Task: estimate the B3LYP-D4/C-PCM result for the third transition state in the aqueous cleavage of the Si-O bond of Si(CH3)(OH)2-OSiH3 (a cluster model of a low-k organosilicate) by HF with HCl (3 further explicit waters, etchant at 1 mol/L, its parts already together, associative path; at this point: Si-O breaks and H transfer).
Answer: length of the Si–O bond to the leaving group 2.094 angstrom and absolute value of the imaginary frequency 412 cm-1

Task: estimate the B3LYP-D4/C-PCM result for the second transition state in the aqueous cleavage of the Si-O bond of Si(OH)3-OSn(OH)3 (a cluster model of a silicate of Sn) by water (helped by H3PO4) (3 further explicit waters, etchant at 1 mol/L, associative path; at this point: H transfer).
Answer: length of the Si–O bond to the leaving group 1.668 angstrom and absolute value of the imaginary frequency 600 cm-1

Q: What does B3LYP-D4/C-PCM give for the first transition state in the aqueous cleavage of the Si-O bond of Si(OH)F2-OSiH3 (a cluster model of SiO2) by HF with acetic acid (3 further explicit waters, etchant at 1 mol/L, its parts already together, associative path; at this point: Si-F forms)?
A: The length of the Si–O bond to the leaving group is 1.613 angstrom, the absolute value of the imaginary frequency is 152 cm-1, the internuclear distance of the nascent Si–F bond is 2.317 angstrom and the bond angle between the attacking and departing groups is 80 °.

Q: What does B3LYP-D4/C-PCM give for the second transition state in the aqueous cleavage of the Si-O bond of Si(OH)3-OAl(OH)3⁻ (a cluster model of a silicate of Al) by F⁻ (3 further explicit waters, etchant at 1 mol/L, associative path; at this point: Si-O breaks and 2 H transfers) (remark: continuum solvation is poor at so high a charge)?
A: The length of the Si–O bond to the leaving group is 2.255 angstrom and the absolute value of the imaginary frequency is 162 cm-1.

Q: What does B3LYP-D4/C-PCM give for the first activated complex in the rupture of the Si-O bond of the SiO2 model cluster Si(OSiH3)F2-OSiH3 by the combined action of H3PO4 and H3O⁺ in aqueous medium (3 further explicit waters, etchant at 1 mol/L, its parts already together, associative path; at this point: Si-O forms)?
A: The length of the Si–O bond to the leaving group is 1.616 angstrom, the absolute value of the imaginary frequency is 120 cm-1, the internuclear distance of the nascent Si–O bond is 2.245 angstrom and the bond angle between the attacking and departing groups is 82 °.

Task: estimate the B3LYP-D4/C-PCM result for the first transition state in the aqueous cleavage of the Si-O bond of Si(OH)2F-OSiH3 (a cluster model of SiO2) by water (helped by F⁻) (3 further explicit waters, etchant at 1 mol/L, associative path; at this point: Si-O forms).
Answer: length of the Si–O bond to the leaving group 1.639 angstrom, absolute value of the imaginary frequency 130 cm-1, internuclear distance of the nascent Si–O bond 2.232 angstrom and bond angle between the attacking and departing groups 81 °

Task: estimate the B3LYP-D4/C-PCM result for the intermediate in the aqueous cleavage of the Si-O bond of Si(OH)3-OH by HF (1 further explicit water, etchant at 1 mol/L, associative path; at this point: adduct).
Answer: length of the Si–O bond to the leaving group 1.918 angstrom, d(Si–F) of the new bond 1.699 angstrom and angle θ between the newly formed bond and the bond to the leaving group (LG) 178 °

Task: estimate the B3LYP-D4/C-PCM result for the first intermediate in the aqueous cleavage of the Si-O bond of Si(OSiH3)F2-OSiH3 (a cluster model of SiO2) by HF (6 further explicit waters, etchant at 1 mol/L, associative path; at this point: adduct).
Answer: length of the Si–O bond to the leaving group 1.665 angstrom

Task: estimate the B3LYP-D4/C-PCM result for the second transition state in the aqueous cleavage of the Si-O bond of Si(OH)3-OTi(OH)3 (a cluster model of a silicate of Ti) by HF (3 further explicit waters, etchant at 1 mol/L, associative path; at this point: H transfer).
Answer: length of the Si–O bond to the leaving group 1.831 angstrom and absolute value of the imaginary frequency 705 cm-1

Task: estimate the B3LYP-D4/C-PCM result for the third transition state in the aqueous cleavage of the Si-O bond of Si(OSiH3)(OH)2-OSiH3 (a cluster model of SiO2) by HF2⁻ (3 further explicit waters, etchant at 1 mol/L, associative path; at this point: Si-O breaks).
Answer: length of the Si–O bond to the leaving group 2.207 angstrom and absolute value of the imaginary frequency 99 cm-1

Q: What does B3LYP-D4/C-PCM give for the first intermediate in the aqueous cleavage of the Si-O bond of Si(OH)3-OSn(OH)3 (a cluster model of a silicate of Sn) by HF with H3O⁺ (3 further explicit waters, etchant at 1 mol/L, its parts already together, associative path; at this point: adduct)?
A: The length of the Si–O bond to the leaving group is 1.722 angstrom, the d(Si–F) of the new bond is 1.744 angstrom and the angle θ between the newly formed bond and the bond to the leaving group (LG) is 179 °.

Q: What does ωB97X-D3(BJ) give for the gas-phase reaction Si(CH3)3(OCH3) + cyclo[OSiH2OSiH2OSiH2OSiH2] → Si(CH3)3(OSiH2OSiH2OSiH2OSiH2OCH3) (second reactant: a molecular model of a siloxane ring of four Si; surface modeled: silica)?
A: The product Si-O distance for the bond that was broken is 4.52 angstrom, the product Mayer bond order for the broken silicon–oxygen bond is 0.00, the Si-O distance (shorter new bond in the product) is 1.65 Å, the Si-O Mayer bond order (shorter new bond in the product) is 1.07, the Si-O distance (longer new bond in the product) is 1.66 Å and the Si-O Mayer bond order (longer new bond in the product) is 1.01.